DFT results

HSE06+SOC run on HfMo2O8 in P-3m1, conduction-band electrons finished: Seebeck coefficient S at T = 600 K and doping concentration 1e+18 cm⁻³ = -659 uV/K, Seebeck coefficient S at T = 600 K and doping concentration 1e+19 cm⁻³ = -461 uV/K, Seebeck coefficient S at T = 600 K and doping concentration 1e+20 cm⁻³ = -271 uV/K, Seebeck coefficient S at T = 600 K and doping concentration 1e+21 cm⁻³ = -113 uV/K
HSE06+SOC run on ilmenite CdTiO3 in R-3, holes finished: Seebeck coefficient S at T = 600 K and doping concentration 1e+18 cm⁻³ = 837 uV/K, Seebeck coefficient S at T = 600 K and doping concentration 1e+19 cm⁻³ = 639 uV/K, Seebeck coefficient S at T = 600 K and doping concentration 1e+20 cm⁻³ = 441 uV/K, Seebeck coefficient S at T = 600 K and doping concentration 1e+21 cm⁻³ = 243 uV/K
r²SCAN+SOC run on CaZn2As2 in P-3m1, conduction-band electrons (remark: The undoped crystal's own electrons and holes change the coefficient by 10 μV/K or more up to 10¹⁸ per cm³ at 900 K, and the second set's often at heavier doping and lower temperature too. Those values hang on the gap, and on giving electrons and holes the same relaxation time. r2SCAN usually makes a gap too narrow. HSE06 gives these bands a gap of 1.18 eV) finished: Seebeck coefficient S at T = 600 K and doping concentration 1e+18 cm⁻³ = -535 uV/K, Seebeck coefficient S at T = 600 K and doping concentration 1e+19 cm⁻³ = -343 uV/K, Seebeck coefficient S at T = 600 K and doping concentration 1e+20 cm⁻³ = -182 uV/K, Seebeck coefficient S at T = 600 K and doping concentration 1e+21 cm⁻³ = -67 uV/K
r²SCAN+SOC run on Ca3SbAs in Pmmn, electrons (remark: The undoped crystal's own electrons and holes change the coefficient by 10 μV/K or more up to 10¹⁸ per cm³ at 900 K, and the second set's often at heavier doping and lower temperature too. Those values hang on the gap, and on giving electrons and holes the same relaxation time. r2SCAN usually makes a gap too narrow. HSE06 gives these bands a gap of 1.19 eV) finished: Seebeck coefficient S at T = 600 K and doping concentration 1e+18 cm⁻³ = -615 uV/K, Seebeck coefficient S at T = 600 K and doping concentration 1e+19 cm⁻³ = -420 uV/K, Seebeck coefficient S at T = 600 K and doping concentration 1e+20 cm⁻³ = -248 uV/K, Seebeck coefficient S at T = 600 K and doping concentration 1e+21 cm⁻³ = -106 uV/K
HSE06+SOC run on WMoSe4 in P-3m1, hole transport finished: Seebeck coefficient S at T = 600 K and doping concentration 1e+18 cm⁻³ = 584 uV/K, Seebeck coefficient S at T = 600 K and doping concentration 1e+19 cm⁻³ = 386 uV/K, Seebeck coefficient S at T = 600 K and doping concentration 1e+20 cm⁻³ = 190 uV/K, Seebeck coefficient S at T = 600 K and doping concentration 1e+21 cm⁻³ = 60 uV/K
r²SCAN+SOC run on BaSrCr2O8 in R-3, hole transport (remark: The holes are so heavy that they may hop rather than move in bands, which the calculation assumes) finished: Seebeck coefficient S at T = 600 K and doping concentration 1e+18 cm⁻³ = 852 uV/K, Seebeck coefficient S at T = 600 K and doping concentration 1e+19 cm⁻³ = 654 uV/K, Seebeck coefficient S at T = 600 K and doping concentration 1e+20 cm⁻³ = 456 uV/K, Seebeck coefficient S at T = 600 K and doping concentration 1e+21 cm⁻³ = 258 uV/K
r²SCAN+SOC run on C10H18O4Pb in P-1, conduction-band electrons (remark: The electrons are so heavy that they may hop rather than move in bands, which the calculation assumes) finished: Seebeck coefficient S at T = 600 K and doping concentration 1e+18 cm⁻³ = -702 uV/K, Seebeck coefficient S at T = 600 K and doping concentration 1e+19 cm⁻³ = -504 uV/K, Seebeck coefficient S at T = 600 K and doping concentration 1e+20 cm⁻³ = -305 uV/K, Seebeck coefficient S at T = 600 K and doping concentration 1e+21 cm⁻³ = -103 uV/K
HSE06+SOC run on anti-Ruddlesden-Popper Ca4P2O, hole transport finished: Seebeck coefficient S at T = 600 K and doping concentration 1e+18 cm⁻³ = 643 uV/K, Seebeck coefficient S at T = 600 K and doping concentration 1e+19 cm⁻³ = 446 uV/K, Seebeck coefficient S at T = 600 K and doping concentration 1e+20 cm⁻³ = 258 uV/K, Seebeck coefficient S at T = 600 K and doping concentration 1e+21 cm⁻³ = 105 uV/K